Computed values

* monoclinic BaScAgSe<sub>3</sub> (P2<sub>1</sub>/m): r²SCAN shortest distance from Ba to its first shell of neighbours 3.255 Å, longest distance from Ba to its first shell of neighbours 3.475 Å
* K2NiF4-type Ba<sub>2</sub>ZrO<sub>4</sub>, sheared by +1.5% between the [001] and [100] axes: HSE (remark: doubtful: two programs disagree under PBEsol) shortest distance from Ba to its first shell of neighbours 2.623 Å
* rhombohedral KBa<sub>2</sub>O<sub>6</sub>I (R-3): HSE (remark: doubtful: the cell's symmetry or starting geometry may have kept it from a lower structure) shortest distance from Ba to its first shell of neighbours 2.700 Å, longest distance from Ba to its first shell of neighbours 3.211 Å
* tetragonal BaSrZrTaO<sub>6</sub> (P4/nmm), sheared by +1.5% between the [001] and [110] axes: r²SCAN (remark: doubtful: the cell may not be fully relaxed) shortest distance from Ba to its first shell of neighbours 2.906 Å
* Ba2InTe4 (P21/m): r²SCAN shortest distance from Ba to its first shell of neighbours 3.557 Å, longest distance from Ba to its first shell of neighbours 4.247 Å
* monoclinic Ba<sub>2</sub>Bi<sub>2</sub>O<sub>7</sub> (C2/m): r²SCAN shortest distance from Ba to its first shell of neighbours 2.574 Å, longest distance from Ba to its first shell of neighbours 2.748 Å
* UBa2P2O10 (C2/m, no. 12): HSE shortest distance from Ba to its first shell of neighbours 2.660 Å, longest distance from Ba to its first shell of neighbours 3.333 Å